DFT results

Crystal & Space group & Case & Method & Remark & Result \\
\hline
Sc4Cu4Hf4AsS15 & Pm & - & r²SCAN & - & lattice constant a 7.344 Å; lattice constant b 7.355 Å; lattice constant c 10.47 Å \\
hexagonal gadolinia & - & Ti on the Gd site (TiGd), substituted fraction x = 1/12 & r²SCAN & doubtful: it includes the strain energy of another functional's geometry & substitution energy 2.66 eV \\
indium bismuth sulfide In3Bi3S8 & R-3m & - & r²SCAN & - & energy of formation -0.48 eV/atom \\
Sr8ZnAg & Cmmm & - & vdW-DF3-opt1 & doubtful: it includes the strain energy of another functional's geometry & energy of formation -0.08 eV/atom \\
Cu2Bi2O2SSe & P4mm & - & MACE-MPA-0+D3(BJ) (machine-learned potential) & - & shear modulus (Hill average) 34.14 GPa; Young's modulus (Hill average) 91.13 GPa; elastic constant C11 156.0 GPa; elastic constant C12 75.96 GPa; elastic constant C13 67.68 GPa; elastic constant C33 109.3 GPa \\
Y2CoNi3As4 & C222 & Sb substituting for As (site 3 of 3), 1 in 12 & r2SCAN+rVV10 & - & density of states within about 0.4 eV of the Fermi level 0.333 states/eV per atom; spin polarisation near the Fermi level 2.75 %; net spin moment of the cell 4.536 μB; largest spin moment on one atom 1.406 μB \\
InAl3B2As6 & P1 & - & r²SCAN & - & lattice constant a 3.858 Å; lattice constant b 6.687 Å; lattice constant c 10.38 Å \\
nickel aluminum oxide (NiAl2O4) & Fd-3m & Sn on the Al site (SnAl), substituted fraction x = 1/16 & LDA & doubtful: it includes the strain energy of another functional's geometry & substitution energy 5.20 eV \\
intermetallic ZrCr2Al4 & I4/mmm & (101) surface, 11.8 Å thick film & PBEsol & - & work function 4.55 eV \\
Mg3SnSe4 & I-42m & (100) surface, 12.3 Å film & r²SCAN & - & mean distance to the nearest neighbour 2.529 Å; distance between the film's outermost nuclei 11.48 Å; shortest distance between two atoms 2.403 Å \\
PbSn4SeTe4 & I4/mmm & (100) surface, 4.4 Å thick film & r²SCAN & - & ionization energy 4.84 eV \\
IrNi5 & Amm2 & - & r²SCAN & - & lattice constant a 4.106 Å; lattice constant b 2.554 Å; lattice constant c 12.98 Å; density 11.85 g/cm³; mean distance to the nearest neighbour 2.468 Å; shortest distance between two atoms 2.436 Å \\